DFT results

Al2ScF9 in P4/mmm, no. 123
functional: PBEsol
effective mass of electrons: 1.26 m₀

Mg5PbS3Se3 in Cm, no. 8, at 4 GPa
functional: PBEsol
effective mass of electrons: 0.32 m₀

ordered Sr0.5Ca0.5HfO3 in I-42m, no. 121
functional: r2SCAN+rVV10
effective mass of electrons: 0.79 m₀

CuBiF4 in R-3m
functional: LDA
effective mass of electrons: 0.91 m₀

CsPbIF2 in P4/mmm
functional: AM05
effective mass of electrons: 0.23 m₀

TaNbO5 in I4mm, at 8 GPa
functional: PBE
effective mass of electrons: 0.39 m₀

Mg3SSeTe in P3m1, -0.5% uniaxial strain along [11-20]
functional: r2SCAN+rVV10
effective mass of electrons: 0.23 m₀

SnPb2I6 in P3m1, no. 156, +3% biaxial strain in the (0001) plane
functional: rev-vdW-DF2
effective mass of electrons: 0.37 m₀

SnNa2As2 in Ibam, no. 72
functional: SCAN
effective mass of electrons: 0.53 m₀

SnPbTl2I6 in P4/mmm, no. 123
functional: PBE
effective mass of electrons: 0.14 m₀

fluorite-type BaCl2, +1% uniaxial strain along [001]
functional: PBE+D3(BJ)
effective mass of electrons: 0.35 m₀

Zn2Ge2N3Cl3 in R3, no. 146
functional: r2SCAN
effective mass of electrons: 0.25 m₀

ScNbO4 in P-4m2
functional: LAK
remark: doubtful
effective mass of electrons: 0.75 m₀

ordered In0.25Ga0.75BO3 in R32, no. 155
functional: PBEsol
effective mass of electrons: 0.43 m₀

GeBi3SbS7 in P3m1, no. 156
functional: rVV10
effective mass of electrons: 0.23 m₀

InY4N5 in R-3m, no. 166, on the lattice of Sc4InN5
functional: PBE
effective mass of electrons: 0.25 m₀

ordered Hf0.5Ti0.5O2 in P-4m2, no. 115
functional: revPBE
remark: doubtful
effective mass of electrons: 1.17 m₀

Pb2HfZrO6 in I4mm, at 5 GPa
functional: r2SCAN
effective mass of electrons: 0.32 m₀

Cs2Au2Zr2PN3 in Fmm2
functional: PBEsol
effective mass of electrons: 0.29 m₀

ZnSiCl6, two-dimensional (2D) nanosheet
functional: r2SCAN
effective mass of electrons: 2.56 m₀

InGaAl2O6 in R3, -2.4% biaxial strain in the (0001) plane
functional: LDA
effective mass of electrons: 0.35 m₀

ordered Ge1.5Si1.5N4 in P31c, no. 159, +2% biaxial strain in the (0001) plane
functional: r2SCAN
effective mass of electrons: 0.35 m₀

SnGeSiS6 in Cc, no. 9, -2% biaxial strain in the (001) plane
functional: r2SCAN
effective mass of electrons: 0.60 m₀

ordered ZnMo0.5W0.5O4 in I-4, no. 82
functional: mBJ
effective mass of electrons: 1.94 m₀